Calculated properties

According to r2SCAN+rVV10, initially bare bixbyite Y2O3(111) after replacing 6.2 O per nm² with S (1.94 nm² cell) (remark: a rebuilt layer, which a real surface needn't reach; from a provisional projection) has an average S–Y ICOHP of added S bonded to 3 Y of -3.62 eV and an avg. S-Y bond order from ICOBI, added S on 3 Y of 0.66.